{"compound": "trigonal BaPtSeO₆", "space_group": "P312", "method": "r²SCAN+D3(BJ)", "formation energy [eV/atom]": -1.4}
{"compound": "rhombohedral Mg₆ZnO₇", "space_group": "R-3m", "method": "rigid-ion Morse (force field)", "remark": "without LO-TO splitting", "highest zone-center phonon [cm-1]": 721}
{"compound": "tetragonal LiCuGa₂Se₄", "space_group": "I-4", "system": "-0.75% uniaxial strain along [110]", "method": "TASK", "calculated band gap [eV]": 1.9}
{"compound": "K3RbLi2Bi2", "space_group": "Pm", "method": "MACE-MPA-0 (machine-learned potential)", "bulk modulus [GPa]": 13}
{"compound": "tetragonal Na₂BaSrAs₂", "space_group": "P-4m2", "method": "PBEsol+D3", "lowest optical phonon at the zone centre (negative if imaginary) [cm⁻¹]": 60.80}
{"compound": "B3PAsSb", "space_group": "P3m1", "system": "at 8 GPa", "method": "PBEsol", "remark": "without LO-TO splitting", "highest zone-center phonon [cm-1]": 829}
{"compound": "rhombohedral LiAuH₂", "space_group": "R-3m", "system": "-2% uniaxial strain along [11-20]", "method": "r2SCAN", "energy relative to the unstrained cell [meV/atom]": 0.648, "uniaxial stress, positive in tension [GPa]": -0.996}
{"compound": "monoclinic HfTiSe₄", "space_group": "P2/m", "system": "at 2 GPa", "method": "r²SCAN+D3(BJ)", "density of states within about 0.2 eV of the Fermi level [states/eV per atom]": 0.128}
{"compound": "hexagonal ScHfN₂", "space_group": "P6₃/mmc", "method": "LDA", "density of states within about 0.2 eV of the Fermi level [states/eV per atom]": 0.289}
{"compound": "monoclinic TlGaSSe", "space_group": "C2/m", "method": "rVV10", "volume [Å³/atom]": 26}
{"compound": "tetragonal KRb₂TeF", "space_group": "P4/mmm", "method": "SevenNet-l3i5 (machine-learned potential)", "bulk modulus [GPa]": 20}
{"compound": "La2OsPd", "space_group": "Amm2", "method": "PBEsol", "remark": "doubtful: it relaxed to a cell whose proportions differ from the given one's by over 8%", "lowest optical phonon at the zone centre (negative if imaginary) [cm⁻¹]": 56.43, "electron-phonon coupling constant λ": 0.347, "electrons' mean free path at 300 K [nm]": 4.947}